Computed values

We ran DFT (r2SCAN) on a (001)-oriented surface of Ga1 Pd1 Sm1 [Pnma, no. 62] (Sm-terminated, with Pd beneath) and found that its surface energy is 1.5 J/m2. We ran r²SCAN+rVV10 on the (11-1) surface of CuGaTeSe [Cc] (ending in Te over Ga, from the bulk band edges) and found that its ionization energy is 4.8 eV. We ran r²SCAN+rVV10 with HSE06 band edges on a selenium antisite on the sulfur site in S3 Se1 W2 [Pm, no. 6] (1a (0.5, 0, 0.76), allowed μ_i giving the lowest defect ΔH_f) and found that its formation energy with Fermi level in mid gap is 0.03 eV. We ran DFT (r2SCAN) on a (010)-oriented surface of Ba2 N3 V1 [Cmce, no. 64] (Ba-terminated, with N beneath) and found that its tensile surface stress averaged over directions is 1.7 N/m. We ran hybrid DFT (HSE06) on B on As's site in cristobalite-type BAsO4 [I-4] and found that its transition level above valence band (0/-1) is 2.57 eV, its transition level below conduction band (0/-1) is 4.29 eV, its transition level above valence band (-1/-2) is 3.67 eV and its transition level below conduction band (-1/-2) is 3.19 eV. We ran r²SCAN with HSE06 band edges on O vacancy in LaTa3O9 [P21/m] (site 2e at 0.08 0.25 0.99) (remark: further charges may be stable; By its imaginary polar vibration the perfect crystal would distort at 0 K, and these numbers are for the undistorted form) and found that its transition level above valence band (+2/+1) is 4.64 eV, its transition level below conduction band (+2/+1) is 0.01 eV, its transition level above valence band (+1/0) is 4.65 eV and its transition level below conduction band (+1/0) is 0.00 eV. When the (001) surface of TiPd6In [P4/mmm] (ending in PdIn over 2 Pd) is calculated with DFT (r2SCAN), the work function is 4.1 eV. When a (331)-oriented surface of fluorite hafnium(IV) oxide (O-terminated, with Hf beneath) is calculated with DFT (r2SCAN), the tensile surface stress averaged over directions is 3.2 N/m. We ran r²SCAN+rVV10 with HSE06 band edges on a tellurium-site vacancy in Se3 Te1 Zn4 [R3m, no. 160] and found that its transition level above valence band (+2/0) is 0.10 eV, its transition level below conduction band (+2/0) is 1.42 eV, its transition level above valence band (0/-2) is 1.31 eV and its transition level below conduction band (0/-2) is 0.21 eV. When Ba1 C1 Cr1 [P4/nmm, no. 129] is calculated with r²SCAN+rVV10, the layer thickness between outermost nuclei is 5.52 Å, the layer strain when freed is -0.8 %, the layer spacing in the crystal is 9.51 Å and the shortest contact between layers is 4.78 Å. We ran DFT (r2SCAN) on the (110) surface of Ba3RuO6 [C2/m] (ending in half a plane of O over Ba) and found that its mean surface energy is 0.72 J/m² and its mean tensile surface stress averaged over directions is 1.8 N/m. When Te vacancy in wurtzite BeTe [P63mc] is calculated with r²SCAN with HSE06 band edges (remark: further charges may be stable), the transition level above valence band (+2/+1) is 1.09 eV, the transition level below conduction band (+2/+1) is 1.83 eV, the transition level above valence band (+1/0) is 1.26 eV, the transition level below conduction band (+1/0) is 1.66 eV, the transition level above valence band (0/-2) is 1.99 eV and the transition level below conduction band (0/-2) is 0.93 eV.